Calculated properties

Calculations on Ta3MoN2 (P-3m1) (P-3m1 order with 25% unlike pairs) with DFT (PBEsol) yield a volume of 12.9 Å³ per atom.

Calculations on Cd$_{4}$ZnSe$_{3}$STe (C2, monoclinic) (Imm2-type order, 20% pairs of dissimilar atoms) with DFT (PBEsol) (remark: doubtful: it relaxed to a cell whose proportions differ from the given one's by over 8%) yield an energy relative to the Imm2 order with 40% unlike pairs of 1.591 meV/atom.

Calculations on Be$_{6}$CdHgTe$_{8}$ (F$\bar{4}$3m, cubic) with TPSSh yield an onset of strong absorption (10 per μm) of 3.213 eV, a reflectance at 589 nm of 24.60 %, a refractive index at 589 nm of 2.965, an extinction coefficient at 589 nm of 0.089, a refractive index at 193 nm of 1.951 and an extinction coefficient at 193 nm of 2.920.

With r2SCAN meta-GGA, we obtain for ordered Sr$_{0.5}$Ca$_{0.5}$O (R$\bar{3}$m, rhombohedral) (-2% isotropic strain within the (0001) plane) a mean electron mass of 0.53 electron masses.

With TM, we obtain for Mg$_{4}$LaAl$_{3}$ (P4/mmm, tetragonal) (-1% isotropic strain within the (100) plane) a density of states within about 0.2 eV of the Fermi level of 0.371 states/eV per atom and a mean in-plane stress, positive in tension of -0.945 GPa.

Calculations on La$_{3}$Y$_{2}$AlO$_{9}$ (P3m1, trigonal) with MACE-MPA-0+D3(BJ) (machine-learned potential) (remark: without LO-TO splitting) yield a top optical phonon of 644 cm⁻¹.

Calculations on TiCr$_{5}$Ga$_{2}$ (P$\bar{4}$m2, tetragonal) with LAK yield a density of states within about 0.2 eV of the Fermi level of 0.599 states/eV per atom.

With r2SCAN meta-GGA, we obtain for Ta$_{3}$NbW$_{2}$Co$_{2}$ (Pmm2, orthorhombic) (remark: doubtful: a missing or small moment may come from starting with too little spin, or none) a density of 15.00 g/cm³, a mean distance to the nearest neighbour of 2.691 Å, a lattice constant a of 3.167 Å, a lattice constant b of 6.389 Å, a lattice constant c of 6.134 Å and a mean distance from the Co site to its 8 nearest neighbours of 2.696 Å.